crystal & space group & case & theory & Re solution enthalpy [eV] & solution energy of Re at the solubility limit [eV] & change in crystal volume on incorporating a single rhenium impurity [Å3] \\
\hline
iridium diboride & Pmmn, #59 & Re in dilute solid solution & r²SCAN & -1.05 & 0.33 & -0.4 \\
FeIr4 & I4/m, #87 & Re in dilute solid solution & r²SCAN & -0.43 & 0.33 & 2.3 \\